- GaAs(0001) surface (R3̄m, rhombohedral), 6.7 Å thick film: PBE0@PBE electron affinity (EA) 3.20 eV; vs observed: GaAs (F-43m): electron affinity = 4.06 eV